With GGA-PBE, we obtain for neutral interstitial O in gallia (P-1) (30 atoms per supercell) a calculated widest gap near the Fermi level of 1.743 eV and a calculated gap between filled and empty levels of 1.743 eV. When undoped Ga2O3 (β, C2/m) is measured, the band gap is 4.8 eV (298 K).
With GGA-PBEsol, we obtain for TaNbW2Mo2 (Amm2) a formation energy of -0.08 eV per atom.
With GGA-PBE, we obtain for a free-standing 2D crystal of BiTaS4 (Cm) (number of layers: 1) (remark: doubtful: it includes the strain energy of another functional's geometry) a formation energy of -0.50 eV per atom.
Calculations on the (010) facet of aluminum orthoniobate (Pbcn) (11.3-Å-thick slab) with r²SCAN+rVV10 yield a calculated band gap of 3.19 eV.